According to HSE12+SOC, AgNi₂W (P4/mmm) has a D(E) averaged from about 0.2 eV below to about 0.2 eV above EF of 0.335 states/eV per atom and an avg. Fermi velocity vF of 6.749 10⁵ m/s.
According to optB88-vdW, Mg2ZnAl (P63/mmc) has a D(E) averaged from about 0.2 eV below to about 0.2 eV above EF of 0.375 states/eV per atom.
At the OFR2 level, AlZr2Ti (P4/mmm) (on the lattice of MgZr2Ti) shows a D(E) averaged from about 0.2 eV below to about 0.2 eV above EF of 1.164 states/eV per atom and an avg. Fermi velocity vF of 2.563 10⁵ m/s.
According to WC, Sn₄Au₃ (C2/m) has a D(E) averaged from about 0.2 eV below to about 0.2 eV above EF of 0.377 states/eV per atom.
According to vdW-DF-C09, Zr₃Ge (Pm-3m) (with the lattice vectors of Ti₃Ge) has a D(E) averaged from about 0.2 eV below to about 0.2 eV above EF of 1.004 states/eV per atom and an avg. Fermi velocity vF of 4.308 10⁵ m/s.
At the rSCAN level, Ag₂AuHf (I4/mmm) shows a D(E) averaged from about 0.2 eV below to about 0.2 eV above EF of 0.507 states/eV per atom and an avg. Fermi velocity vF of 4.848 10⁵ m/s.
At the SCAN level, AuPtSr₂ (P4/mmm) shows a D(E) averaged from about 0.2 eV below to about 0.2 eV above EF of 0.463 states/eV per atom and an avg. Fermi velocity vF of 6.252 10⁵ m/s.
According to rev-vdW-DF2, aluminium monotelluride (F-43m) has a D(E) averaged from about 0.2 eV below to about 0.2 eV above EF of 1.101 states/eV per atom, an avg. Fermi velocity vF of 4.253 10⁵ m/s and a structural energy difference relative to the R3m form of 462.8 meV per atom.
At the HSE06 hybrid DFT level, Y₃ZnC (Pm-3m) shows a D(E) averaged from about 0.2 eV below to about 0.2 eV above EF of 1.096 states/eV per atom.
At the r2SCAN+D3(BJ)-ATM+SOC level, ThSi2-type yttrium disilicide shows a D(E) averaged from about 0.2 eV below to about 0.2 eV above EF of 0.402 states/eV per atom.
According to OFR2, CuTaGe (P4/nmm) has a D(E) averaged from about 0.2 eV below to about 0.2 eV above EF of 0.203 states/eV per atom.
At the r2SCAN meta-GGA level, Sn2Ge4SiC (Fmm2) (+0.8% uniaxial strain along [001]) shows a D(E) averaged from about 0.2 eV below to about 0.2 eV above EF of 0.029 states/eV per atom, an E(ε) − E(0) of 0.445 meV per atom and a uniaxial stress (tension positive) of 0.820 GPa.
At the r2SCAN meta-GGA level, Pb₃Rh₅ (Cmmm) shows a D(E) averaged from about 0.2 eV below to about 0.2 eV above EF of 0.579 states/eV per atom.
At the HSE06 hybrid DFT level, TiMo2Ru (F-43m) (at 9 GPa) (remark: doubtful) shows a D(E) averaged from about 0.2 eV below to about 0.2 eV above EF of 0.281 states/eV per atom.
At the optB88-vdW level, CaPbScIn (F-43m) shows a D(E) averaged from about 0.2 eV below to about 0.2 eV above EF of 0.795 states/eV per atom, an avg. Fermi velocity vF of 4.785 10⁵ m/s, a Hill shear modulus of 10.36 GPa, an isotropic Young's modulus in the Voigt–Reuss–Hill (VRH) scheme of 28.89 GPa, an elastic stiffness c11 of 49.61 GPa and an elastic stiffness c12 of 43.46 GPa.
According to optPBE-vdW, NiFeNbSi₂ (I-4m2) (with the lattice vectors of ZrFeNiSi₂) has a D(E) averaged from about 0.2 eV below to about 0.2 eV above EF of 0.698 states/eV per atom.
At the DFT (PBEsol) level, GaNiMo₂ (F-43m) (with the lattice vectors of Fe₂NiGa) shows a D(E) averaged from about 0.2 eV below to about 0.2 eV above EF of 0.957 states/eV per atom, an avg. Fermi velocity vF of 2.680 10⁵ m/s and a maximum atom-resolved spin moment of 0.000 μ_B.
At the DFT-LDA level, NbMoVS₆ (Cm) ((001) plane strained biaxially by -1%) shows a D(E) averaged from about 0.2 eV below to about 0.2 eV above EF of 0.372 states/eV per atom, an E(ε) − E(0) of 2.637 meV per atom and an average in-plane stress (σxx + σyy)/2 (tensile > 0) of -2.804 GPa.
According to mBEEF, ZrTiB4 (P6/mmm) has a D(E) averaged from about 0.2 eV below to about 0.2 eV above EF of 0.118 states/eV per atom.
According to BLYP, Al₂TiInSb₄ (I-4) (remark: doubtful) has a D(E) averaged from about 0.2 eV below to about 0.2 eV above EF of 0.470 states/eV per atom.
At the DFT (PBEsol) level, AlMnCr (I4mm) shows a D(E) averaged from about 0.2 eV below to about 0.2 eV above EF of 0.508 states/eV per atom, an avg. Fermi velocity vF of 3.266 10⁵ m/s, a Hill shear modulus of 140.5 GPa, an isotropic Young's modulus in the Voigt–Reuss–Hill (VRH) scheme of 345.6 GPa, an elastic stiffness c11 of 407.3 GPa and an elastic stiffness c12 of 104.3 GPa.
At the HSE06 hybrid DFT level, Ga₄AlSr (P6/mmm) (with the lattice vectors of SrMgGa₄) shows a D(E) averaged from about 0.2 eV below to about 0.2 eV above EF of 0.342 states/eV per atom.
According to r2SCAN+rVV10, Pt2Mo-type Ni₂Mo (Immm) has a D(E) averaged from about 0.2 eV below to about 0.2 eV above EF of 0.676 states/eV per atom, an avg. Fermi velocity vF of 4.011 10⁵ m/s, a directionally averaged bare plasma frequency of 5.453 eV and a directionally averaged resistivity–mean free path product of 8.232 10⁻¹⁶ Ω m².
At the vdW-DF3-opt2 level, HfTiZr₂N₄ (P3m1) shows a D(E) averaged from about 0.2 eV below to about 0.2 eV above EF of 0.292 states/eV per atom.